Computed values

Task: estimate the r²SCAN result for Mo2Sc3Si3 [P63/mcm].
Answer: C11 292 GPa, C12 104 GPa, C13 48.1 GPa, C33 340 GPa and C44 77.3 GPa

Task: estimate the r2SCAN+rVV10 result for C5H3N2S2 [P21].
Answer: 3p-projected electron count per S site in the occupied bands 3.4 and band center ε_3p − E_VBM of occupied S states -5.27 eV

Q: What does r²SCAN give for SnFe4V [F-43m]?
A: The interband contribution to ε_2 at 3 eV is 16 and the interband contribution to ε_2 at 5 eV is 7.8.

Task: estimate the r²SCAN result for CuDyPbSe3 [Pnma].
Answer: 6s-projected electron count per Pb site in the occupied bands 2.0, band center ε_6s − E_VBM of occupied Pb states -7.81 eV, 6p-projected electron count per Pb site in the occupied bands 1.5, 5d-projected electron count per Dy site in the occupied bands 1.9, 3d-projected electron count per Cu site in the occupied bands 9.7 and band center ε_3d − E_VBM of occupied Cu states -1.90 eV

Task: estimate the r²SCAN result for FePd9Ag2 [P4/mmm].
Answer: mean Fe Bader volume 10.6 Å3, mean Pd Bader volume 15.6 Å3 and mean Ag Bader volume 14.9 Å3

Q: What does r²SCAN give for In3Rh2La2 [C2/m]?
A: The avg. Bader charge (La) is 1.36 e, the avg. Bader charge (Rh) is -1.17 e and the avg. Bader charge (In) is -0.13 e.

Task: estimate the r²SCAN result for Pt6MoNb [Pmm2].
Answer: CIE L* 82, color coordinate a* -1, color parameter b* -2 and C* 2

Q: What does r2SCAN+rVV10 give for UAuI6 [C2/m]?
A: The volume per atom is 39 Å³/atom.